Relaxed structures from a DFT study of these cases:
- a 2-atom Re cluster on W(110), with half a layer of O in threefold hollows (2×1)
- a single Re adatom on W(110), with half a layer of O in threefold hollows (2×1)
- a 3-atom Re cluster on W(110), with half a layer of O in threefold hollows (2×1)

They can include metastable forms and reference structures, such as a clean host or a free molecule. Learned potentials proposed many of the starting structures, and made any amorphous part.

A slab (O8ReW64), relaxed in r2SCAN+rVV10 with the first 32 atoms held:
73
Lattice="10.9511 0 0 -3.6504 10.3248 0 0 0 26.4" pbc="T T F"
W 0.913 1.291 2
W 3.65 1.291 2
W 6.388 1.291 2
W 9.126 1.291 2
W 0 3.872 2
W 2.738 3.872 2
W 5.476 3.872 2
W 8.213 3.872 2
W -0.913 6.453 2
W 1.825 6.453 2
W 4.563 6.453 2
W 7.301 6.453 2
W -1.825 9.034 2
W 0.913 9.034 2
W 3.65 9.034 2
W 6.388 9.034 2
W 0 0 4.235
W 2.738 0 4.235
W 5.476 0 4.235
W 8.213 0 4.235
W -0.913 2.581 4.235
W 1.825 2.581 4.235
W 4.563 2.581 4.235
W 7.301 2.581 4.235
W -1.825 5.162 4.235
W 0.913 5.162 4.235
W 3.65 5.162 4.235
W 6.388 5.162 4.235
W -2.738 7.744 4.235
W 0 7.744 4.235
W 2.738 7.744 4.235
W 5.476 7.744 4.235
W 3.615 1.294 6.442
W 1.822 6.471 6.444
W 0.902 9.049 6.439
W 0.881 1.314 6.502
W 6.359 1.271 6.463
W 9.092 1.308 6.486
W -0.016 3.904 6.51
W 2.723 3.877 6.451
W 5.473 3.856 6.519
W 8.194 3.882 6.501
W 4.568 6.448 6.483
W 7.303 6.442 6.497
W -0.886 6.506 6.451
W 3.651 9.028 6.493
W 6.377 9.042 6.469
W -1.844 9.058 6.497
W 5.346 0.042 8.626
W 3.586 5.236 8.621
W 10.843 0.133 8.68
W 7.188 2.386 8.745
W 1.807 2.56 8.709
W 4.431 2.632 8.665
W 0.969 5.155 8.702
W -1.78 5.404 8.712
W 5.527 7.687 8.703
W 0.038 7.765 8.681
W 2.674 7.797 8.652
W 8.148 7.866 8.677
W 4.577 10.235 8.721
W -0.917 10.318 8.709
W 9.865 2.725 8.757
W 6.476 5.037 8.858
O 5.035 6.013 9.832
O 6.76 0.735 9.876
O 1.321 0.915 9.874
O 0.502 3.507 9.891
O -0.272 6.197 9.91
O 4.09 8.58 9.856
O -1.383 8.685 9.861
O 5.746 3.309 9.985
Re 8.236 4.01 10.371

A slab (O8ReW64), relaxed in r2SCAN+rVV10 with the first 32 atoms held:
73
Lattice="10.9511 0 0 -3.6504 10.3248 0 0 0 26.4" pbc="T T F"
W 0.913 1.291 2
W 3.65 1.291 2
W 6.388 1.291 2
W 9.126 1.291 2
W 0 3.872 2
W 2.738 3.872 2
W 5.476 3.872 2
W 8.213 3.872 2
W -0.913 6.453 2
W 1.825 6.453 2
W 4.563 6.453 2
W 7.301 6.453 2
W -1.825 9.034 2
W 0.913 9.034 2
W 3.65 9.034 2
W 6.388 9.034 2
W 0 0 4.235
W 2.738 0 4.235
W 5.476 0 4.235
W 8.213 0 4.235
W -0.913 2.581 4.235
W 1.825 2.581 4.235
W 4.563 2.581 4.235
W 7.301 2.581 4.235
W -1.825 5.162 4.235
W 0.913 5.162 4.235
W 3.65 5.162 4.235
W 6.388 5.162 4.235
W -2.738 7.744 4.235
W 0 7.744 4.235
W 2.738 7.744 4.235
W 5.476 7.744 4.235
W 2.735 3.89 6.445
W 1.815 6.468 6.439
W 0.877 9.038 6.443
W 0.897 1.323 6.51
W 3.636 1.296 6.451
W 6.386 1.275 6.519
W 9.107 1.301 6.502
W 0.027 3.924 6.451
W 5.481 3.867 6.483
W 8.216 3.861 6.498
W 4.564 6.447 6.493
W -0.932 6.477 6.497
W 7.289 6.461 6.469
W 3.621 9.015 6.463
W -1.857 9.058 6.503
W 6.355 9.051 6.487
W 4.499 2.655 8.621
W 2.608 7.787 8.627
W 5.345 0.051 8.666
W 1.883 2.574 8.702
W -0.867 2.82 8.713
W 6.441 5.106 8.704
W 0.952 5.183 8.681
W 3.587 5.216 8.653
W 9.062 5.285 8.677
W -0.004 7.737 8.709
W 5.49 7.654 8.721
W 8.107 7.875 8.681
W 4.451 10.13 8.745
W -0.929 10.303 8.71
W 10.779 0.144 8.76
W 7.389 2.456 8.86
O 5.95 3.432 9.833
O 1.417 0.924 9.892
O 0.64 3.615 9.909
O 5.003 5.999 9.856
O -0.469 6.103 9.861
O 4.023 8.48 9.876
O -1.416 8.658 9.875
O 6.66 0.728 9.986
Re 9.152 1.426 10.373

A slab (O8ReW64), relaxed in RPBE with the first 32 atoms held:
73
Lattice="10.9511 0 0 -3.6504 10.3248 0 0 0 26.4" pbc="T T F"
W 0.913 1.291 2
W 3.65 1.291 2
W 6.388 1.291 2
W 9.126 1.291 2
W 0 3.872 2
W 2.738 3.872 2
W 5.476 3.872 2
W 8.213 3.872 2
W -0.913 6.453 2
W 1.825 6.453 2
W 4.563 6.453 2
W 7.301 6.453 2
W -1.825 9.034 2
W 0.913 9.034 2
W 3.65 9.034 2
W 6.388 9.034 2
W 0 0 4.235
W 2.738 0 4.235
W 5.476 0 4.235
W 8.213 0 4.235
W -0.913 2.581 4.235
W 1.825 2.581 4.235
W 4.563 2.581 4.235
W 7.301 2.581 4.235
W -1.825 5.162 4.235
W 0.913 5.162 4.235
W 3.65 5.162 4.235
W 6.388 5.162 4.235
W -2.738 7.744 4.235
W 0 7.744 4.235
W 2.738 7.744 4.235
W 5.476 7.744 4.235
W 0.88 1.312 6.549
W 3.614 1.295 6.484
W 6.361 1.275 6.512
W 9.091 1.308 6.534
W 2.721 3.878 6.494
W 4.567 6.448 6.529
W 7.3 6.442 6.547
W -0.89 6.499 6.497
W 1.82 6.472 6.485
W 0.901 9.05 6.481
W 3.65 9.029 6.539
W 6.375 9.043 6.514
W -1.845 9.055 6.543
W -0.016 3.902 6.559
W 5.473 3.859 6.568
W 8.192 3.883 6.56
W 5.345 0.05 8.71
W 4.426 2.636 8.748
W 3.586 5.242 8.701
W 2.67 7.802 8.734
W 10.839 0.133 8.764
W 7.189 2.404 8.849
W 1.795 2.567 8.793
W 0.965 5.164 8.787
W -1.788 5.398 8.802
W 5.516 7.69 8.79
W 0.029 7.767 8.766
W 8.143 7.87 8.761
W 4.565 10.243 8.807
W -0.928 10.324 8.792
W 9.867 2.72 8.853
W 6.468 5.044 8.965
O 6.751 0.741 10.006
O 1.319 0.917 9.999
O 0.515 3.521 10.025
O 5.024 6.02 9.969
O -0.263 6.204 10.038
O 4.086 8.586 9.98
O -1.384 8.688 9.985
O 5.71 3.306 10.117
Re 8.251 4.018 10.521

A slab (O8ReW64), relaxed in PBEsol with the first 32 atoms held:
73
Lattice="10.9511 0 0 -3.6504 10.3248 0 0 0 26.4" pbc="T T F"
W 0.913 1.291 2
W 3.65 1.291 2
W 6.388 1.291 2
W 9.126 1.291 2
W 0 3.872 2
W 2.738 3.872 2
W 5.476 3.872 2
W 8.213 3.872 2
W -0.913 6.453 2
W 1.825 6.453 2
W 4.563 6.453 2
W 7.301 6.453 2
W -1.825 9.034 2
W 0.913 9.034 2
W 3.65 9.034 2
W 6.388 9.034 2
W 0 0 4.235
W 2.738 0 4.235
W 5.476 0 4.235
W 8.213 0 4.235
W -0.913 2.581 4.235
W 1.825 2.581 4.235
W 4.563 2.581 4.235
W 7.301 2.581 4.235
W -1.825 5.162 4.235
W 0.913 5.162 4.235
W 3.65 5.162 4.235
W 6.388 5.162 4.235
W -2.738 7.744 4.235
W 0 7.744 4.235
W 2.738 7.744 4.235
W 5.476 7.744 4.235
W 3.615 1.298 6.434
W 6.356 1.269 6.446
W 2.721 3.88 6.44
W -0.889 6.506 6.437
W 1.821 6.473 6.434
W 0.901 9.05 6.428
W 0.879 1.316 6.486
W 9.09 1.309 6.476
W -0.017 3.906 6.495
W 5.473 3.856 6.506
W 8.194 3.884 6.491
W 4.567 6.448 6.467
W 7.305 6.444 6.49
W 3.649 9.028 6.479
W 6.376 9.044 6.458
W -1.846 9.061 6.483
W 5.343 0.046 8.608
W 4.426 2.642 8.647
W 3.587 5.242 8.602
W 2.674 7.803 8.631
W 2.722 0.002 8.683
W 10.842 0.142 8.657
W 7.169 2.376 8.716
W 1.797 2.566 8.683
W 9.867 2.738 8.735
W 0.963 5.164 8.677
W -1.773 5.427 8.7
W 5.516 7.687 8.676
W 0.029 7.775 8.657
W 8.148 7.882 8.658
W 4.568 10.234 8.694
W 6.462 5.044 8.823
O 5.039 6.017 9.814
O 4.095 8.58 9.834
O -1.374 8.693 9.842
O 6.764 0.73 9.858
O 1.324 0.923 9.852
O 0.499 3.514 9.865
O -0.269 6.203 9.891
O 5.767 3.318 9.963
Re 8.218 3.999 10.32

A slab (O8Re2W64), relaxed in r2SCAN+rVV10 with the first 32 atoms held:
74
Lattice="10.9511 0 0 -3.6504 10.3248 0 0 0 26.4" pbc="T T F"
W 0.913 1.291 2
W 3.65 1.291 2
W 6.388 1.291 2
W 9.126 1.291 2
W 0 3.872 2
W 2.738 3.872 2
W 5.476 3.872 2
W 8.213 3.872 2
W -0.913 6.453 2
W 1.825 6.453 2
W 4.563 6.453 2
W 7.301 6.453 2
W -1.825 9.034 2
W 0.913 9.034 2
W 3.65 9.034 2
W 6.388 9.034 2
W 0 0 4.235
W 2.738 0 4.235
W 5.476 0 4.235
W 8.213 0 4.235
W -0.913 2.581 4.235
W 1.825 2.581 4.235
W 4.563 2.581 4.235
W 7.301 2.581 4.235
W -1.825 5.162 4.235
W 0.913 5.162 4.235
W 3.65 5.162 4.235
W 6.388 5.162 4.235
W -2.738 7.744 4.235
W 0 7.744 4.235
W 2.738 7.744 4.235
W 5.476 7.744 4.235
W 5.451 3.83 6.419
W 7.294 6.488 6.45
W 0.9 1.308 6.498
W 3.639 1.284 6.451
W 6.369 1.292 6.507
W 9.098 1.317 6.476
W -0.014 3.89 6.503
W 2.732 3.869 6.47
W 8.187 3.89 6.473
W -0.914 6.473 6.521
W 1.821 6.454 6.453
W 4.549 6.462 6.48
W 0.919 9.028 6.464
W 3.647 9.039 6.499
W -1.804 9.064 6.476
W 6.379 9.054 6.484
W 6.301 5.114 8.557
W 3.6 5.158 8.623
W 5.405 0.049 8.654
W 8.239 0.018 8.717
W 10.873 0.108 8.672
W 1.809 2.53 8.704
W 4.442 2.589 8.722
W 9.902 2.716 8.674
W 0.939 5.123 8.712
W 0.084 7.712 8.719
W 2.753 7.733 8.685
W -2.74 7.904 8.71
W -0.881 10.295 8.684
W 7.266 2.593 8.797
W 8.987 5.296 8.754
W 5.551 7.747 8.781
O 1.36 0.897 9.863
O 6.8 0.871 9.875
O 0.416 3.465 9.853
O -0.422 6.05 9.875
O -1.269 8.687 9.884
O 4.12 8.688 9.852
Re 7.028 6.395 10.434
Re 5.678 3.906 10.73
O 4.546 2.507 10.767
O 6.573 5.112 11.845

A slab (O8Re2W64), relaxed in RPBE with the first 32 atoms held:
74
Lattice="10.9511 0 0 -3.6504 10.3248 0 0 0 26.4" pbc="T T F"
W 0.913 1.291 2
W 3.65 1.291 2
W 6.388 1.291 2
W 9.126 1.291 2
W 0 3.872 2
W 2.738 3.872 2
W 5.476 3.872 2
W 8.213 3.872 2
W -0.913 6.453 2
W 1.825 6.453 2
W 4.563 6.453 2
W 7.301 6.453 2
W -1.825 9.034 2
W 0.913 9.034 2
W 3.65 9.034 2
W 6.388 9.034 2
W 0 0 4.235
W 2.738 0 4.235
W 5.476 0 4.235
W 8.213 0 4.235
W -0.913 2.581 4.235
W 1.825 2.581 4.235
W 4.563 2.581 4.235
W 7.301 2.581 4.235
W -1.825 5.162 4.235
W 0.913 5.162 4.235
W 3.65 5.162 4.235
W 6.388 5.162 4.235
W -2.738 7.744 4.235
W 0 7.744 4.235
W 2.738 7.744 4.235
W 5.476 7.744 4.235
W 0.9 1.305 6.543
W 3.638 1.288 6.498
W 9.095 1.315 6.52
W 5.454 3.834 6.473
W 2.731 3.871 6.515
W 8.185 3.89 6.519
W 1.817 6.456 6.496
W 4.55 6.462 6.525
W 7.293 6.487 6.5
W 0.914 9.03 6.506
W 3.646 9.037 6.546
W -1.807 9.059 6.522
W 6.376 9.055 6.528
W 6.369 1.294 6.558
W -0.016 3.888 6.552
W -0.914 6.47 6.57
W 5.398 0.05 8.733
W 6.307 5.131 8.655
W 3.592 5.162 8.706
W 8.223 0.016 8.805
W 10.863 0.112 8.754
W 1.793 2.534 8.788
W 4.434 2.595 8.822
W 9.895 2.71 8.757
W 0.929 5.129 8.798
W 8.989 5.297 8.848
W 0.074 7.719 8.804
W 2.746 7.737 8.766
W -2.75 7.894 8.796
W -0.894 10.297 8.771
W 7.254 2.602 8.9
W 5.54 7.751 8.869
O 1.352 0.898 9.986
O 6.795 0.874 10.003
O 0.409 3.468 9.978
O -0.415 6.06 10.007
O -1.272 8.692 10.011
O 4.11 8.679 9.99
Re 7.012 6.411 10.577
O 4.508 2.531 10.908
Re 5.663 3.925 10.87
O 6.558 5.123 12.021

A slab (O8Re2W64), relaxed in PBEsol with the first 32 atoms held:
74
Lattice="10.9511 0 0 -3.6504 10.3248 0 0 0 26.4" pbc="T T F"
W 0.913 1.291 2
W 3.65 1.291 2
W 6.388 1.291 2
W 9.126 1.291 2
W 0 3.872 2
W 2.738 3.872 2
W 5.476 3.872 2
W 8.213 3.872 2
W -0.913 6.453 2
W 1.825 6.453 2
W 4.563 6.453 2
W 7.301 6.453 2
W -1.825 9.034 2
W 0.913 9.034 2
W 3.65 9.034 2
W 6.388 9.034 2
W 0 0 4.235
W 2.738 0 4.235
W 5.476 0 4.235
W 8.213 0 4.235
W -0.913 2.581 4.235
W 1.825 2.581 4.235
W 4.563 2.581 4.235
W 7.301 2.581 4.235
W -1.825 5.162 4.235
W 0.913 5.162 4.235
W 3.65 5.162 4.235
W 6.388 5.162 4.235
W -2.738 7.744 4.235
W 0 7.744 4.235
W 2.738 7.744 4.235
W 5.476 7.744 4.235
W 3.637 1.283 6.439
W 5.446 3.824 6.402
W 1.821 6.456 6.442
W 7.294 6.489 6.439
W 0.897 1.309 6.483
W 6.37 1.29 6.493
W 9.097 1.317 6.465
W -0.017 3.892 6.49
W 2.729 3.869 6.459
W 8.185 3.891 6.462
W -0.914 6.476 6.506
W 4.547 6.462 6.468
W 0.918 9.03 6.452
W 3.647 9.037 6.484
W -1.805 9.066 6.461
W 6.379 9.056 6.477
W 6.285 5.098 8.519
W 5.407 0.053 8.629
W 3.595 5.156 8.606
W 8.234 0.016 8.689
W 10.877 0.125 8.653
W 1.799 2.537 8.68
W 4.439 2.586 8.707
W 9.904 2.722 8.654
W 0.93 5.127 8.686
W 8.987 5.317 8.734
W 0.081 7.72 8.693
W 2.757 7.735 8.661
W -2.727 7.93 8.689
W -0.888 10.305 8.663
W 7.262 2.592 8.777
W 5.557 7.743 8.754
O 1.367 0.905 9.846
O 0.416 3.473 9.832
O 4.132 8.683 9.825
O 6.81 0.87 9.852
O -0.417 6.058 9.851
O -1.257 8.695 9.868
Re 7.045 6.384 10.383
O 4.561 2.511 10.739
Re 5.7 3.909 10.695
O 6.599 5.116 11.806

A slab (O8Re3W64), relaxed in r2SCAN+rVV10 with the first 32 atoms held:
75
Lattice="10.9511 0 0 -3.6504 10.3248 0 0 0 26.4" pbc="T T F"
W 0.913 1.291 2
W 3.65 1.291 2
W 6.388 1.291 2
W 9.126 1.291 2
W 0 3.872 2
W 2.738 3.872 2
W 5.476 3.872 2
W 8.213 3.872 2
W -0.913 6.453 2
W 1.825 6.453 2
W 4.563 6.453 2
W 7.301 6.453 2
W -1.825 9.034 2
W 0.913 9.034 2
W 3.65 9.034 2
W 6.388 9.034 2
W 0 0 4.235
W 2.738 0 4.235
W 5.476 0 4.235
W 8.213 0 4.235
W -0.913 2.581 4.235
W 1.825 2.581 4.235
W 4.563 2.581 4.235
W 7.301 2.581 4.235
W -1.825 5.162 4.235
W 0.913 5.162 4.235
W 3.65 5.162 4.235
W 6.388 5.162 4.235
W -2.738 7.744 4.235
W 0 7.744 4.235
W 2.738 7.744 4.235
W 5.476 7.744 4.235
W 3.631 1.329 6.449
W 7.29 6.428 6.434
W 6.381 8.997 6.443
W 0.91 1.295 6.485
W 6.388 1.301 6.499
W 9.119 1.265 6.453
W 0.006 3.871 6.476
W 2.704 3.91 6.467
W 5.471 3.881 6.499
W 8.213 3.866 6.466
W -0.91 6.446 6.498
W 1.802 6.487 6.462
W 4.56 6.459 6.499
W -1.83 9.027 6.494
W 3.647 9.041 6.502
W 0.887 9.064 6.473
W 9.085 5.132 8.629
W 3.56 5.264 8.644
W 2.73 0.075 8.707
W 5.386 0.11 8.665
W 7.339 2.515 8.721
W 1.819 2.608 8.733
W 9.999 2.578 8.66
W 4.472 2.674 8.661
W 6.445 5.103 8.718
W 5.519 7.687 8.705
W 8.185 7.712 8.667
W 2.662 7.858 8.661
W 4.591 10.269 8.707
W 7.249 10.319 8.665
W 0.91 5.237 8.79
W 0.039 7.78 8.794
O 5.908 3.45 9.849
O 5.008 6.022 9.833
O 4.106 8.61 9.848
O 6.828 0.866 9.864
Re 0.762 1.151 10.676
Re -1.706 8.992 10.658
Re -0.082 3.589 10.793
O 0.81 5.186 10.772
O -0.199 7.978 10.788
O -2.764 9.923 11.867
O -0.257 2.244 12.024

A slab (O8Re3W64), relaxed in RPBE with the first 32 atoms held:
75
Lattice="10.9511 0 0 -3.6504 10.3248 0 0 0 26.4" pbc="T T F"
W 0.913 1.291 2
W 3.65 1.291 2
W 6.388 1.291 2
W 9.126 1.291 2
W 0 3.872 2
W 2.738 3.872 2
W 5.476 3.872 2
W 8.213 3.872 2
W -0.913 6.453 2
W 1.825 6.453 2
W 4.563 6.453 2
W 7.301 6.453 2
W -1.825 9.034 2
W 0.913 9.034 2
W 3.65 9.034 2
W 6.388 9.034 2
W 0 0 4.235
W 2.738 0 4.235
W 5.476 0 4.235
W 8.213 0 4.235
W -0.913 2.581 4.235
W 1.825 2.581 4.235
W 4.563 2.581 4.235
W 7.301 2.581 4.235
W -1.825 5.162 4.235
W 0.913 5.162 4.235
W 3.65 5.162 4.235
W 6.388 5.162 4.235
W -2.738 7.744 4.235
W 0 7.744 4.235
W 2.738 7.744 4.235
W 5.476 7.744 4.235
W 0.908 1.294 6.536
W 3.628 1.328 6.495
W 6.387 1.3 6.546
W 9.12 1.266 6.499
W 0.004 3.871 6.524
W 2.704 3.908 6.511
W 5.472 3.88 6.547
W 8.211 3.866 6.511
W -0.911 6.447 6.545
W 7.291 6.431 6.478
W 1.8 6.485 6.51
W 4.561 6.458 6.545
W -1.832 9.028 6.545
W 3.646 9.041 6.549
W 6.382 9 6.488
W 0.884 9.063 6.519
W 5.381 0.115 8.748
W 9.995 2.575 8.75
W 4.467 2.679 8.747
W 9.085 5.132 8.716
W 3.558 5.269 8.726
W 2.66 7.862 8.742
W 2.72 0.083 8.801
W 7.329 2.521 8.809
W 1.812 2.616 8.824
W 6.435 5.109 8.804
W 5.509 7.693 8.792
W 8.184 7.71 8.758
W 4.58 10.273 8.794
W 7.245 10.315 8.76
W 0.903 5.24 8.882
W 0.03 7.788 8.883
O 6.821 0.866 9.991
O 5.904 3.453 9.977
O 5.004 6.025 9.963
O 4.097 8.612 9.977
Re 0.744 1.157 10.811
Re -1.706 8.993 10.788
Re -0.095 3.602 10.922
O 0.856 5.184 10.899
O -0.179 7.988 10.919
O -2.772 9.918 12.024
O -0.298 2.268 12.184

A slab (O8Re3W64), relaxed in PBEsol with the first 32 atoms held:
75
Lattice="10.9511 0 0 -3.6504 10.3248 0 0 0 26.4" pbc="T T F"
W 0.913 1.291 2
W 3.65 1.291 2
W 6.388 1.291 2
W 9.126 1.291 2
W 0 3.872 2
W 2.738 3.872 2
W 5.476 3.872 2
W 8.213 3.872 2
W -0.913 6.453 2
W 1.825 6.453 2
W 4.563 6.453 2
W 7.301 6.453 2
W -1.825 9.034 2
W 0.913 9.034 2
W 3.65 9.034 2
W 6.388 9.034 2
W 0 0 4.235
W 2.738 0 4.235
W 5.476 0 4.235
W 8.213 0 4.235
W -0.913 2.581 4.235
W 1.825 2.581 4.235
W 4.563 2.581 4.235
W 7.301 2.581 4.235
W -1.825 5.162 4.235
W 0.913 5.162 4.235
W 3.65 5.162 4.235
W 6.388 5.162 4.235
W -2.738 7.744 4.235
W 0 7.744 4.235
W 2.738 7.744 4.235
W 5.476 7.744 4.235
W 3.629 1.332 6.438
W 9.118 1.263 6.44
W 7.29 6.427 6.423
W 6.381 8.996 6.431
W 0.909 1.294 6.474
W 6.386 1.302 6.484
W 0.006 3.871 6.462
W 2.703 3.911 6.456
W 5.47 3.882 6.486
W 8.212 3.865 6.455
W -0.911 6.445 6.488
W 1.801 6.489 6.45
W 4.559 6.459 6.485
W -1.831 9.027 6.483
W 3.645 9.042 6.487
W 0.884 9.066 6.463
W 5.386 0.12 8.643
W 9.998 2.567 8.637
W 4.472 2.68 8.64
W 9.09 5.124 8.61
W 3.559 5.274 8.622
W 8.185 7.706 8.645
W 2.663 7.866 8.638
W 7.247 10.308 8.642
W 2.725 0.086 8.683
W 7.329 2.515 8.696
W 1.816 2.617 8.709
W 6.438 5.104 8.693
W 5.51 7.689 8.68
W 4.582 10.269 8.682
W 0.907 5.245 8.767
W 0.034 7.786 8.77
O 6.83 0.867 9.843
O 5.912 3.452 9.828
O 5.013 6.024 9.812
O 4.107 8.612 9.828
Re -1.712 8.996 10.626
Re 0.768 1.135 10.655
O 0.815 5.191 10.734
O -0.195 7.988 10.749
Re -0.056 3.572 10.751
O -2.779 9.912 11.845
O -0.244 2.229 11.99
